Computed values

At the LAK on r²SCAN geometries level, an H atom (of a hydroxyl; nearest O at 0.968 and 2.61 Å; its O has Zn at 1.99 Å (which has 4 O), In at 2.35 Å (6 O), Zn at 2.42 Å (5 O)) at interstitial H (charge -1; as a hydroxyl; nearest metals Zn at 2.4 Å, Zn at 2.7 Å, Zn at 2.7 Å, In at 2.8 Å and In at 2.9 Å) in amorphous In-Zn oxide (In:Zn = 1:3) (remark: such values missed their lab check, which had only other elements; a learned potential made the glass; it may ionize in a larger cell; metals trap two of the electrons, and in HSE06 such forms are almost never as stable as charge +1; includes a lasting rearrangement of the glass) shows a ²H quadrupole coupling C_Q (eQV_zz/h) of 0.301 MHz and an asymmetry parameter of the nuclear quadrupole interaction of 0.03.
According to G0W0@ωB97X-D3(BJ)//ωB97X-D3(BJ), gaseous ZrH3 (name: zirconium trihydride) (remark: not checked against measurements) has an ionisation energy of occupied level 1, counted from the highest, degenerate levels grouped of 7.7 eV, an ionisation energy of occupied level 2, counted from the highest, degenerate levels grouped of 10.5 eV, an ionisation energy of occupied level 3, counted from the highest, degenerate levels grouped of 11.4 eV, an ionisation energy of occupied level 4, counted from the highest, degenerate levels grouped of 11.5 eV, an ionisation energy of occupied level 5, counted from the highest, degenerate levels grouped of 37.4 eV and an ionisation energy of occupied level 6, counted from the highest, degenerate levels grouped of 38.1 eV.
According to PBE0-D3(BJ) on r²SCAN+rVV10 geometries, the reaction Si-OH + H2S → Si-SH + H2O of one molecule with one Si-OH bond in amorphous SiO2 with one OH group to six Si (modelled as Si36O75H6) (at one 1.61 Å bond picked as typical, with the attacked Si bonded to 4 O, and the leaving O to 1 H and 1 Si at an angle of 117° to the bond) (remark: barely checked against measurements; the glass is a bond-switching model; probably about 0.2 eV too low, to judge by coupled cluster on molecules; the highest of 2 saddles; a higher saddle may lie on the way) has a transition-state energy relative to the gas-phase molecule and pristine glass of 1.55 eV and a transition-state energy above the molecule's lowest state beside the bond of 1.82 eV.
At the CCSD(T)//ωB97X-D3(BJ) level, the gas-phase reaction Ta(CH₃)₃Cl₂ + PH₃ → Ta(CH₃)₂(PH₂)Cl₂ + CH₄ (remark: the same calculation in ωB97M-V missed its lab check on activation energies; its basis overbinds saddles with such heavy atoms, so the barrier is probably too low) shows an enthalpy of activation at 298 K (singlet pathway, from separated reactants) of 88.5 kJ mol⁻¹.
At the DFT-HSE06 level, a S–Zr defect pair (S_O–Zr_Hf) in monoclinic hafnium dioxide (charge +1, spin 1/2, on the O site with 3 Hf at a mean 2.08 Å, about C1 symmetry, nucleus: S with 2 O at 2.35 to 2.58 Å, 3 Hf at 2.43 to 2.78 Å and 1 Zr at 2.89 Å, part of the defect and with the most spin) (remark: this charge is never the stable one; the isotropic part lacks core polarization) shows a smallest-magnitude principal value of the ³³S hyperfine tensor of -30.7 MHz, a ³³S HFC tensor principal component (intermediate in magnitude) of -31.3 MHz and a sulfur-33 hyperfine interaction principal value of greatest magnitude of 145 MHz.
According to RPBE//r²SCAN+rVV10, the etch step *OH + *OH → *O + H2O(g) (H2O forming from OH and a neighbouring OH; once the site has reacted with 2 HBr) on bare hexagonal La2O3(0001) (1.20 nm² cell) (remark: not checked against measurements; includes a rearrangement after desorption; the product is barely a minimum) has a desorption energy of the gas-phase product of -0.08 eV.
At the HSE06 on r²SCAN geometries level, an O atom (bonded to 2 In and 2 Ga at 2.04 to 2.19 Å) in amorphous In-Ga oxide (In:Ga = 2:1) (defect-free, quenched sample 6) (remark: such values missed their lab check; a learned potential made the glass) shows a ¹⁷O QCC (C_Q) of 1.67 MHz.
At the DFT-r2SCAN level, Pca2₁ ZrO₂ with Ca on 6.25% and Nb on 12.5% of the cation sites (fully relaxed, single Zr₂₆Nb₄Ca₂O₆₄ SQS) (remark: not checked against measurements) shows a lattice parameter a of 5.287 angstrom, a lattice parameter b of 5.064 angstrom and a lattice constant c of 5.109 angstrom.
According to RPBE on rescaled r²SCAN geometries, the defect pair of ruthenium and off-center oxygen, each replacing one iridium atom, in iridium in Fm-3m, No. 225 (periodic simulation cell of 108 sites) (remark: the same calculation in r2SCAN missed its lab check on indium's pairs in Cu and Ag; may include binding to the vacancy beside O) has a binding energy Eb in the most energetically favorable arrangement identified (positive values indicate attraction) of 0.217 eV.
According to rev-vdW-DF2, O in-diffusion at Si/Ti-terminated Ti₅Si₃(0001) (most weakly bound O adatom at a coverage of 10.4 atoms/nm² (5 per cell), the rest remaining adsorbed, from its most stable surface site to its most stable subsurface site within 2.15 Å of the surface) (remark: not checked against measurements; metastable, as a structure with one of the layer's atoms under the surface lies lower; the saddle leads to a state with another adatom moved) has an overall barrier height excluding zero-point energy of 0.75 eV, a barrier zero-point correction ΔZPE of -0.02 eV and a pre-exponential factor k0 of the rate coefficient at 300 °C of 7.1e+12 s⁻¹.
According to r²SCAN+rVV10, Zn-Si co-doped h-BN-like Al₀.₆₇Sc₀.₃₃N (4.17% Zn, 4.17% Si of cation sites), constrained to be planar (fully relaxed, single Al₂₈Sc₁₆Si₂Zn₂N₄₈ SQS) (remark: not checked against measurements) has a lattice parameter a of 3.430 angstrom and a lattice constant c of 4.283 angstrom.
At the HSE06 on r²SCAN geometries level, a Zn atom (bonded to 4 O at 1.87 to 1.98 Å) in amorphous 3:1:1 indium-gallium-zinc oxide (defect-free, melt-quenched sample 8) (remark: such values missed their lab check; a learned potential made the glass) shows a ⁶⁷Zn quadrupole coupling C_Q (eQV_zz/h) of -15.3 MHz.